Simulation summary

formula & symmetry & method & result \\
\hline
intermetallic V$_3$WAl & P$\bar{1}$, no. 2 & DFT-r2SCAN & density of electronic states at ε$_F$ 0.82 per eV per atom \\
C$_8$H$_{16}$N$_2$S$_4$ & P2$_1$/c, no. 14 & r2SCAN+rVV10 & electron density-of-states effective mass 6.1 m_0; N$_c$ at 300 K 3.8e+20 cm⁻³; energy difference between the first and second conduction bands 0.00 eV; hole mass 17 m_0; effective hole mass for density of states calculations 14 m_0; valence-band effective DOS at 300 K 1.3e+21 cm⁻³ \\
barium neptunium chloride BaNpCl$_6$ & R$\bar{3}$, no. 148 & r2SCAN+rVV10 & cell volume per atom 31.8 Å^3/atom \\
rosiaite-type CaSb$_2$O$_6$ & - & DFT-r2SCAN & electron density-of-states effective mass 0.42 m_0; N$_c$ at 300 K 6.9e+18 cm⁻³; energy difference between the first and second conduction bands 2.92 eV; hole mass 4.7 m_0; effective hole mass for density of states calculations 7.6 m_0; valence-band effective DOS at 300 K 5.3e+20 cm⁻³ \\
Zn$_2$SiTe$_4$ & I$\bar{4}$2m, no. 121 & r2SCAN+rVV10 & electric field gradient V$_{zz}$ at Te 39.4 ×10²¹ V/m²; EFG asymmetry (Te) 0.68 \\
intermetallic Y$_5$Ga$_2$ & C2/c, no. 15 & DFT-r2SCAN & average Bader volume of Y 23.7 Å^3; average Bader volume of Ga 40.6 Å^3 \\
Pt3Zn7 & C2/m & DFT-r2SCAN & real part of the dielectric constant at a wavelength of 633 nm -11; imaginary part of the relative permittivity at 633 nm 10 \\
lithium vanadium selenide Li$_3$VSe$_4$ & P$\bar{4}$3m, no. 215 & r2SCAN+rVV10 & first-neighbor distance r(V–Se) 2.28 Å; first-neighbor distance r(Li–Se) 2.54 Å \\
SrRu$_2$BP & I4mm, no. 107 & DFT-r2SCAN & bulk modulus B$_0$ 95 GPa \\
strontium yttrium gallium sulfide Sr$_2$YGaS$_5$ & Cmc2$_1$, no. 36 & r2SCAN+SOC & valence-band spin-splitting energy 0.00 meV; SOC-induced conduction-band spin splitting 0.00 meV \\
YHfCo4 & F-43m & DFT-r2SCAN & yttrium site moment -0.25 μ_B; hafnium site moment -0.42 μ_B; cobalt site moment 1.36 μ_B \\
Pr(SO4)Cl & P21/c & DFT-r2SCAN & first-neighbor distance r(S–O) 1.45 Å; first-neighbor distance r(Pr–O) 2.43 Å; first-neighbor distance r(Pr–Cl) 2.90 Å \\